Calculated properties

Task: estimate the r2SCAN+rVV10 result for the reaction SiCl3* → SiCl2* + Cl* (further dissociation; following Si2Cl6 → SiCl3* + SiCl3*; the grafted Si is bonded to one O of the surface; SiCl3 = trichlorosilyl) on pristine α-Al2O3(0001) (cell cross-section 1.37 nm² parallel to the surface) (remark: the initial surface has a lower form).
Answer: change in zero-point energy on reaction 0.01 eV

Task: estimate the optB86b-vdW on r2SCAN geometries result for a Na dopant on a Si site (NaSi) in NiSi2 in Fm-3m, No. 225 (chemical-potential range limited by precipitation of the pure elements or by vacancies forming spontaneously, without other compounds as competing phases) (remark: not checked against measurements).
Answer: dissolution energy of Na from bulk Na (Ni-rich) 0.54 eV and dissolution energy of Na from bulk Na (Si-rich) 1.03 eV

Task: estimate the PBEsol on HSE06 geometries result for the Al–Mg complex (AlC–MgC) in C in Fd-3m, No. 227 (charge +1, spin 1, about C3v symmetry, nucleus: C with 4 C at 1.54 to 1.55 Å, 2.52 Å from the atom with the most spin, mean of 3 alike).
Answer: isotropic ¹³C hyperfine coupling constant 2.29 MHz, axial component b of the carbon-13 hyperfine tensor (A∥ = a + 2b) -0.58 MHz and net spin within the atom's Voronoi cell 0.010 electrons

Q: What does r2SCAN+rVV10 give for a wurtzite Al0.67Sc0.33N(0001) capacitor with short-circuited Al(111) electrodes (8 cation planes thick, ordered alloy with zigzag chains of the rarer cation, fcc Al strained to fit the film, abrupt single-domain model, polarized from bottom to top, with one N vacancy in the outermost layer at the top interface, one per 55 Å², neutral cell, planes counted from the interface that the polarization points away from) (remark: not checked against measurements; an electrode reconstructed)?
A: The average Bader charge of the cations in cation plane 7 is 2.21 e and the average Bader charge of the cations in cation plane 8 is 1.71 e.